First-principles data

Formula	Case	Functional	Remark	Initial-state Bader charge of Ga (no core hole) [e]	Bader charge on Ga in the core-hole state, including the charge of the hole [e]
InGaZnO4 (amorphous, 6.9 surface OH per nm²)	surface Ga atom (bonded to 3 O, and to N of the adsorbate; 1.1 Å below the adsorbate-free surface's top heavy atom) beside reacted SiH2(NEt2)2 (turned into C8H23N2Si (with H from the slab, on Ga and O)), coverage 0.43 per nm²	r2SCAN on r2SCAN+rVV10 geometries	one small patch, and a learned potential made the glass; the surface is metastable, as it has a lower form; other products may be lower	1.85	2.22
clean GaN(10-10) surface	surface Ga atom (bonded to 3 N, and to O of the adsorbate; level with the adsorbate-free surface's top heavy atom; Ga-N 1.91 to 1.94 Å, Ga-adsorbate O 2.08 Å) beside intact adsorbed CO2, coverage 1.01 per nm²	r2SCAN on r2SCAN+rVV10 geometries	-	1.65	1.91